DFT results

formula	system	method	remark	shortest bond length Hf-O [Å]	longest bond length Hf-O [Å]	bond length Hf-Cl (to the adsorbate) [Å]
bare m-HfO<sub>2</sub>(001) surface	surface Hf atom (bonded to 6 O, and to Cl of the adsorbate; 1.1 Å below the adsorbate-free surface's top heavy atom) beside intact adsorbed BCl3, surface concentration Γ = 0.95 nm⁻²	r2SCAN+rVV10	the surface is metastable, as it has a lower form; at best metastable, as a reacted form is lower; a bond of the surface opens	1.99	2.55	3.09